Calculated properties

MnMoV4 (110) (space group #123) by DFT-r2SCAN -> r²SCAN adsorption energy of H -0.98 eV, r²SCAN adsorption energy of N -2.82 eV, r2SCAN adsorption energy of H relative to that of N 1.84 eV
LaVO3 (space group Pnma), (121) surface by DFT-r2SCAN -> r²SCAN adsorption energy of H -0.29 eV, CH3 adsorption energy (r2SCAN) 0.45 eV, ΔE(H*) − ΔE(CH3*) computed with r2SCAN -0.74 eV